Calculations on GeTaCSn in P3m1 with PET-OMat-S (machine-learned potential) yield a formation enthalpy of 0.3 eV/atom.